Computed values

[rev-vdW-DF2] surface reaction AlH(CH3)2Cl* + TiCl3* ⟶ Al(CH3)2Cl* + TiHCl3* on the Al-terminated Al3Ti(110) slab (remark: further bonds break past the saddle): Al–H distance in the transition state, breaking bond = 2.34 Å, H–Ti distance in the transition state, forming bond = 3.73 Å, magnitude of the imaginary frequency at the transition state in the rigid-slab approximation = 609 cm^-1, net Bader charge on the adsorbate in the activated complex = -2.77 e, ZPVE correction to the forward barrier height = -0.03 eV
[rev-vdW-DF2] reaction AlH3(N(CH3)3)* → AlH2(N(CH3)3)* + H* on Al/Sc-terminated Al3Sc(111) precovered with 6.9 Cl per nm², 1.16 nm² surface supercell: Al–H distance in the transition state, breaking bond = 2.80 Å, magnitude of the imaginary frequency at the transition state in the rigid-slab approximation = 105 cm^-1, ZPVE correction to the forward barrier height = -0.05 eV